First-principles data

| Formula | Space group | System | Theory | Remark | Result |
|---|---|---|---|---|---|
| PbSi5 | C2/m, monoclinic | +2.4% (001) biaxial strain, out-of-plane dimension fixed | LDA | - | E_strain 14.36 meV per atom; mean in-plane normal stress in the tension-positive convention 4.066 GPa |
| BaLaAuS2Se | Cmcm | - | PBEsol | - | enthalpy of formation -1.64 eV atom⁻¹ |
| Ba2Au2SnAs | P-6m2, hexagonal | - | HSE06 | - | DOS within ~0.2 eV of EF 0.461 states/eV per atom |
| MgSc2O | R3m | - | HSE06 | - | volume 17.3 Å3/atom |
| La2ScRhZn2 | I4/mmm, tetragonal | - | PET-MAD-S 1.6 (machine-learned potential) | - | volume 22.5 Å3/atom |
| W6PtAg | Pm-3, cubic | - | mBEEF | - | DOS within ~0.2 eV of EF 0.873 states/eV per atom |
| MnPt7 | Fm-3m, cubic | - | PBEsol | not the ground state; without LO-TO splitting | highest optical phonon frequency at Γ 207 cm-1 |
| Hf2TlN | P6_3/mmc, hexagonal | - | r2SCAN | without LO-TO splitting | highest optical phonon frequency at Γ 523 cm-1 |
| V6SnGe | Pm-3, cubic | - | PET-OMat-S (machine-learned potential) | - | bulk modulus B 152 GPa |
| InGa2P2Sb | Cm, monoclinic | - | PBEsol | - | minimum optical phonon frequency ω_min at the Γ point (imaginary modes negative) 59.66 cm-1; Tr(κL)/3 at room temperature 20.36 W/(m·K); average lattice thermal conductivity of the isotopically pure crystal at room temperature 20.78 W/(m·K) |
| Fr2RbH3 | I4/mmm, tetragonal | - | revTPSS | - | electron effective mass 0.45 m_0 |
| Ta5NbC4 | P4/m, tetragonal | - | r2SCAN | - | enthalpy of formation -0.24 eV atom⁻¹ |
| W2TiMoS8 | P3m1, trigonal | - | r2SCAN+rVV10 | - | enthalpy of formation -1.11 eV atom⁻¹ |
| Pd6AgAu3Sn2 | Cm, monoclinic | - | r2SCAN | - | average distance between Ag and its 12 nearest neighbours 2.871 Å; average distance between Au and its 12 nearest neighbours 2.873 Å |
| Ti2Nb2Ru | R-3m | - | HISS | - | minimum optical phonon frequency ω_min at the Γ point (imaginary modes negative) 153.9 cm-1 |
| Nb4CuGaC2 | P-6m2, hexagonal | - | PBEsol | - | minimum optical phonon frequency ω_min at the Γ point (imaginary modes negative) 73.12 cm-1; basal-plane resistivity due to electron-phonon scattering at room temperature 53.86 μΩ cm; c-axis ρe-ph at room temperature 154.4 μΩ cm; λ 0.653; electron mean free path (EMFP) at room temperature 4.020 nm |